Simulation summary

Within ωB97M-V without VV10//ωB97X-D3(BJ), gaseous PH2(OH) (name: hydroxyphosphine) (remark: not checked against measurements) is found to have a mean static electronic polarizability of 4.96 Å³.
gaseous HfF4(C2H4) (name: (ethylene)tetrafluorohafnium) was studied in ωB97M-V without VV10//ωB97X-D3(BJ) (remark: not checked against measurements), where its mean static electronic polarizability equals 8.99 Å³.
gaseous SiH2I2 (name: diiodosilane) was studied in ωB97M-V without VV10//ωB97X-D3(BJ) (remark: not checked against measurements), where its mean static electronic polarizability equals 14.4 Å³.
Within ωB97M-V without VV10//ωB97X-D3(BJ), gaseous Nb(NH2)3 (name: triamidoniobium) (remark: not checked against measurements) is found to have a mean static electronic polarizability of 12.0 Å³.
Within ωB97M-V without VV10//ωB97X-D3(BJ), gaseous Se(OEt)2 (name: diethoxoselenium) (remark: not checked against measurements) is found to have a mean static electronic polarizability of 13.4 Å³.
Within ωB97M-V without VV10//ωB97X-D3(BJ), gaseous SnClBr (name: bromochlorotin) (remark: not checked against measurements) is found to have a mean static electronic polarizability of 11.7 Å³.
gaseous W(CO)5 (name: pentacarbonyltungsten) was studied in ωB97M-V without VV10//ωB97X-D3(BJ) (remark: not checked against measurements), where its mean static electronic polarizability equals 19.6 Å³.
Within ωB97M-V without VV10//ωB97X-D3(BJ), gaseous Rh(dmae)2 (name: bis(2-dimethylaminoethoxo)rhodium) (remark: not checked against measurements) is found to have a mean static electronic polarizability of 23.5 Å³.
gaseous Ru(OH)3 (name: trihydroxoruthenium) was studied in ωB97M-V without VV10//ωB97X-D3(BJ) (remark: not checked against measurements), where its mean static electronic polarizability equals 7.71 Å³.
gaseous LaCl2(NMe2) (name: dichloro(dimethylamido)lanthanum) was studied in ωB97M-V without VV10//ωB97X-D3(BJ) (remark: not checked against measurements), where its mean static electronic polarizability equals 16.3 Å³.
gaseous Nb(NEt2)3 (name: tris(diethylamido)niobium) was studied in ωB97M-V without VV10//ωB97X-D3(BJ) (remark: not checked against measurements), where its mean static electronic polarizability equals 34.1 Å³.
Within ωB97M-V without VV10//ωB97X-D3(BJ), gaseous Ru(acac)(CO)2 (name: (acetylacetonato)dicarbonylruthenium) (remark: not checked against measurements) is found to have a mean static electronic polarizability of 20.5 Å³.
gaseous AlMePh (name: methyl(phenyl)aluminium) was studied in ωB97M-V without VV10//ωB97X-D3(BJ) (remark: not checked against measurements), where its mean static electronic polarizability equals 18.6 Å³.
gaseous HfCpCl (name: chloro(cyclopentadienyl)hafnium) was studied in ωB97M-V without VV10//ωB97X-D3(BJ) (remark: not checked against measurements; a ground state's spin is unsure; spin-contaminated), where its mean static electronic polarizability equals 17.6 Å³.
Within ωB97M-V without VV10//ωB97X-D3(BJ), gaseous CuCp(NH3) (name: ammine(cyclopentadienyl)copper) (remark: not checked against measurements) is found to have a mean static electronic polarizability of 13.4 Å³.
Within ωB97M-V without VV10//ωB97X-D3(BJ), gaseous LiI (name: lithium iodide) (remark: not checked against measurements) is found to have a mean static electronic polarizability of 7.70 Å³.